compound  functional  remark  Allen–Feldman thermal conductivity κ$_{AF}$ at T = 600 K [W/m-K]
amorphous Sb13Te49S38  r2SCAN+rVV10  a learned potential made the glass; this method failed its lab check; its conductivities tend to be low  0.149
amorphous Ge30Si30Se40  r2SCAN+rVV10  a learned potential made the glass; this method failed its lab check; its conductivities tend to be low  0.219